First-principles data

HISS predicts that the (010) surface of LaCoN3 (C2/m) (4.0 Å film) has an EA of 2.09 eV.